DFT results

Q: What does RPBE give for interfacial Cl at coincident Cu(111)/Ru(0001) (one solute atom per 0.72 nm², matched at 13:12 surface cells, rotated by 16.1°, Ru strained by -2.7% and -2.7%) (remark: the same calculation in r2SCAN missed its lab check; an idealized interface, with no sites tried inside the Ru; the conductor would break within itself first)?
A: The change in ideal work of separation per segregant atom, Rice-Wang thermodynamic model, segregant on the Ru fracture surface (negative if embrittling) is -3.36 eV.

Task: estimate the DFT-r2SCAN result for Ru segregated at the Σ5 (210)[001] symmetric tilt grain boundary in fcc Ir (one solute atom per 0.83 nm²) (remark: only its sign was checked against measurements; the fracture surfaces are metastable).
Answer: free-surface minus interface segregation energy per solute atom (Rice-Wang, negative = embrittling), with the most stable site on either fracture surface -0.03 eV and change in work of separation per unit area (solute at its most stable site on either fracture surface) -0.01 J/m²

Task: estimate the RPBE result for interstitial B at the coincidence interface of C54 TiSi2(001) with bcc Ta(110) (one solute atom per 1.18 nm², matched at 6:15 surface cells, rotated by 10.7°, Ta strained by 1.6% and 0.2%, with a the shortest axis and c the longest) (remark: the same calculation in r2SCAN missed its lab check; an idealized interface, with no sites tried inside the Ta; the conductor would break within itself first).
Answer: Rice-Wang change in work of separation per solute atom, solute on the TiSi2 fracture surface (negative if embrittling) 0.30 eV

Q: What does DFT-PBEsol give for W segregated at the Σ3 (112)[1-10] symmetric tilt grain boundary in fcc Rh (one solute atom per 0.71 nm²) (remark: only its sign in r2SCAN was checked against measurements)?
A: The free-surface minus interface segregation energy per solute atom (Rice-Wang, negative = embrittling), with the most stable site on either fracture surface is -0.29 eV.

Q: What does DFT-r2SCAN give for ruthenium substituted for cobalt at the Σ11 (113)[1-10] symmetrical tilt grain boundary in fluorite-structured CoSi2 (one solute atom per 0.94 nm²) (remark: not checked against measurements; the host has moments that may be an artifact; the fracture surfaces are metastable)?
A: The free-surface minus interface segregation energy per solute atom (Rice-Wang, negative = embrittling), with the most stable site on either fracture surface is 0.35 eV, the change in work of separation per unit area (solute at its most stable site on either fracture surface) is 0.06 J/m² and the surface segregation energy from a substitutional site in bulk CoSi2, solute at its most stable site on either fracture surface (negative if bound) is -1.12 eV.

Q: What does DFT-r2SCAN give for θ-CuAl2 with Co substituted on Cu sites at the (101)[010] symmetric tilt grain boundary (one solute atom per 0.92 nm²) (remark: not checked against measurements; a lower structure of the clean boundary exists)?
A: The free-surface minus interface segregation energy per solute atom (Rice-Wang, negative = embrittling), with the most stable site on either fracture surface is 0.23 eV, the change in work of separation per unit area (solute at its most stable site on either fracture surface) is 0.04 J/m² and the surface segregation energy from a substitutional site in bulk CuAl2, solute at its most stable site on either fracture surface (negative if bound) is 0.03 eV.

Task: estimate the RPBE result for O at the coincidence interface of Ir(111) with Al-terminated α-Al2O3(0001) (one solute atom per 0.77 nm², matched at 3:1 surface cells, rotated by 30°, Al2O3 strained by -1.1% and -1.1%) (remark: the same calculation in r2SCAN missed its lab check; an idealized interface, with no sites tried inside the Al2O3; the cell's two interfaces act on each other across the thin layer).
Answer: Rice-Wang change in work of separation per solute atom, solute on the Al2O3 fracture surface (negative if embrittling) 0.55 eV

Task: estimate the DFT-PBEsol result for interstitial N at the IrAl(110)/Ta-terminated WC-type TaN(0001) interface (one solute atom per 1.14 nm², matched at 9:16 surface cells, rotated by 5.9°, TaN strained by -0.4% and -4.2%) (remark: the same calculation in r2SCAN missed its lab check; an idealized interface, with no sites tried inside the TaN; the conductor would break within itself first).
Answer: Rice-Wang change in work of separation per solute atom, solute on the TaN fracture surface (negative if embrittling) -1.98 eV

Q: What does DFT-r2SCAN give for the oxygen impurity at the asymmetric Σ9 CSL boundary on (111)/(-1-15), tilted about [1-10], in fcc Cu (one solute atom per 1.00 nm²) (remark: only its sign was checked against measurements)?
A: The free-surface minus interface segregation energy per solute atom (Rice-Wang, negative = embrittling), with the most stable site on either fracture surface is -1.49 eV and the change in work of separation per unit area (solute at its most stable site on either fracture surface) is -0.24 J/m².

Q: What does DFT-r2SCAN give for W at the coincidence-site-lattice interface Cu(111)/bcc Ta(110) (one solute atom per 0.78 nm², matched at 14:10 surface cells, rotated by 10.2°, Ta strained by 3.1% and -2.7%) (remark: this method missed its lab check; an idealized interface, with no sites tried inside the Ta; the conductor would break within itself first)?
A: The change in ideal work of separation per segregant atom, Rice-Wang thermodynamic model, segregant on the Ta fracture surface (negative if embrittling) is 0.92 eV and the areal change in interface separation energy caused by the solute, solute left on the Ta surface is 0.19 J/m².

Q: What does RPBE give for Ti_Al at the Σ3 (112)[1-10] STGB in CsCl-type RuAl (one solute atom per 0.87 nm²) (remark: not checked against measurements)?
A: The change in ideal work of separation per segregant atom, Rice-Wang thermodynamic model, segregant remaining at its as-fractured site (negative if embrittling) is 0.34 eV.

Task: estimate the RPBE result for C at the coincidence interface of Ir(111) with bcc Ta(110) (one solute atom per 0.77 nm², matched at 6:5 surface cells, rotated by 19.5°, Ta strained by 0.8% and -1.3%) (remark: the same calculation in r2SCAN missed its lab check; an idealized interface, with no sites tried inside the Ta; the conductor would break within itself first).
Answer: change in ideal work of separation per segregant atom, Rice-Wang thermodynamic model, segregant on the Ta fracture surface (negative if embrittling) -1.22 eV

Q: What does RPBE give for an interstitial F atom at the Σ9 (221)[1-10] symmetric tilt boundary of CsCl-structured NiAl (one solute atom per 0.74 nm²) (remark: not checked against measurements; the cut leaves faces that lie above the crystal's plain ones)?
A: The change in ideal work of separation per segregant atom, Rice-Wang thermodynamic model, segregant remaining at its as-fractured site (negative if embrittling) is -1.78 eV.

Task: estimate the DFT-PBEsol result for interstitial B at the Σ11 (113)[1-10] STGB in CaF2-type NiSi2 (one solute atom per 0.72 nm²) (remark: not checked against measurements).
Answer: change in ideal work of separation per segregant atom, Rice-Wang thermodynamic model, segregant remaining at its as-fractured site (negative if embrittling) 0.91 eV

Q: What does DFT-PBEsol give for ruthenium at the coincidence-lattice interface of copper (111) with the tantalum-terminated (0001) face of WC-type TaN (one solute atom per 0.66 nm², matched at 4:3 surface cells, rotated by 30°, TaN strained by -0.6% and -0.6%) (remark: the same calculation in r2SCAN missed its lab check; an idealized interface, with no sites tried inside the TaN; the conductor would break within itself first)?
A: The change in ideal work of separation per segregant atom, Rice-Wang thermodynamic model, segregant on the Cu fracture surface (negative if embrittling) is 1.17 eV.

Q: What does DFT-PBEsol give for Al at the Σ19 symmetric tilt grain boundary of bcc Mo with boundary plane (116) and tilt axis [1-10] (one solute atom per 0.61 nm²) (remark: only its sign in r2SCAN was checked against measurements)?
A: The free-surface minus interface segregation energy per solute atom (Rice-Wang, negative = embrittling), with the most stable site on either fracture surface is -0.63 eV.